Simulation summary

1. Co$_{4}$Ti$_{3}$Mn (space group Im$\bar{3}$m, no. 229): PET-OMat-S (machine-learned potential) compression modulus 150 GPa
2. PdIn$_{2}$ (space group Fm$\bar{3}$m, no. 225): DFT-PBEsol compression modulus 92 GPa